Calculated properties

Within GGA-PBEsol, ThCr2Si2-type ScCo2Si2 is found to have a bulk modulus of 172 GPa. In the lab, unstrained InP (F-43m) shows a shear modulus of 34 GPa, a Young's modulus of 86 GPa and a Poisson's ratio of 0.36. Within GGA-PBEsol, zinc-blende indium phosphide (space group F-43m) (biaxial ε∥ = -1.5%, (111) plane) is found to have a shear modulus (Hill average) of 32.17 GPa, a Young's modulus (Hill average) of 84.22 GPa, an energy relative to the unstrained cell of 5.377 meV/atom, a mean in-plane stress, positive in tension of -2.193 GPa and a Poisson's ratio (Hill average) of 0.309.